Calculated properties

r2SCAN+rVV10 run on CoSi2(111) with Si–Co–Si trilayer termination and 16.4 O atoms nm⁻² adsorbed on the initially clean surface, removal of one surface atom as SiO(g), simulation cell with a 1.10 nm² cross-section parallel to the surface (remark: not checked against measurements; a rebuilt layer, which a real surface needn't reach; an upper bound; r2SCAN+rVV10's magnetism here may be an artefact; the slab may be too thin) finished: removal energy (at the easiest site found, with any ligands taken from the surface) = 5.55 eV
PBEsol on HSE06 geometries run on amorphous Al2O3/amorphous InGaZn4O7 heterostructure, Sn on Zn's site with added H (charge +1; 6.2 Å into the amorphous InGaZn4O7 from the interface; nearest its centre are O at 1.4 Å, O at 1.6 Å and H at 1.7 Å) in a stack (remark: atoms' shifts narrowly missed their lab check; one small model of the interface; includes a wider rearrangement of the stack) finished: initial-state O 1s binding-energy shift caused by the defect (one atom 1.4 Å from the defect's centre) = 0.62 eV, initial-state O 1s binding-energy shift caused by the defect (one atom 1.6 Å from the defect's centre) = 0.73 eV, initial-state Zn 2p binding-energy shift caused by the defect (one atom 2.2 Å from the defect's centre) = 0.58 eV, initial-state O 1s binding-energy shift caused by the defect (one atom 2.6 Å from the defect's centre) = 0.94 eV, initial-state Zn 2p binding-energy shift caused by the defect (one atom 2.8 Å from the defect's centre) = 0.40 eV, initial-state Zn 2p binding-energy shift caused by the defect (one atom 2.9 Å from the defect's centre) = 0.51 eV
rev-vdW-DF2//r2SCAN+rVV10 run on chlorinated monoclinic HfO2(-111), with 9.2 Cl per nm², reaction Hf(NH2)2* + Cl* + NH3(g) → Hf(NH2)3* + HCl(g) at a top Hf atom (originally bonded to 4 O and 3 Cl), 1.31 nm² cell (remark: not checked against measurements; includes the strain of a crowded layer; may include a rearrangement of the surface) finished: reaction energy of the ligand's uptake = 0.36 eV
rev-vdW-DF2 run on RuCl2(CO)3 adsorbed on Ru(0001) precovered with 11.8 Si per nm², 1.02 nm² cell (remark: the surface itself rearranges; an adsorbed state may be short-lived; it may split as it lands; the layer has a lower arrangement that the search missed) finished: shortest bond from adsorbate Ru to surface Si = 2.50 Å, shortest bond from adsorbate C to surface Si = 2.05 Å, shortest bond from adsorbate Cl to surface Si = 2.14 Å, longest Ru-C bond length within the adsorbate = 2.00 Å, longest C-O bond length within the adsorbate = 1.19 Å, longest Ru-Cl bond length within the adsorbate = 2.75 Å